First-principles data

compound	symmetry	system	functional	remark	result
orthorhombic O$_7$Pr$_3$Ru	Amm2	(100) surface, terminated by 2 O, with PrRu beneath, from the bulk band edges	r²SCAN	4f levels left out	E$_{vac}$ − E$_{CBM}$ 4.18 eV
stibioclaudetite (AsO$_3$Sb)	-	vanadium atom occupying an As lattice site, at the chemical potential limit most favorable to the defect	r²SCAN+rVV10 with HSE06 band edges	-	formation energy (E$_F$ = E$_g$/2) 2.41 eV
Sr2InTaO6	C2/m	Ti on Ta's site	HSE	-	(+1/−1) charge transition level above the VBM 1.15 eV; (+1/−1) charge transition level below the CBM 4.57 eV; (−1/−2) charge transition level above the VBM 5.00 eV; (−1/−2) charge transition level below the CBM 0.72 eV
monoclinic AsInLi$_4$O$_6$	C2	$\mathrm{Mo_{As}}$ center, at the chemical potential limit most favorable to the defect	r²SCAN with HSE06 band edges	further charges may be stable	ΔE$_f$(q = +1) with the Fermi energy at the VBM -2.68 eV; ΔE$_f$(q = 0) with the Fermi energy at the VBM 0.22 eV; ΔE$_f$(q = -1) with the Fermi energy at the VBM 3.85 eV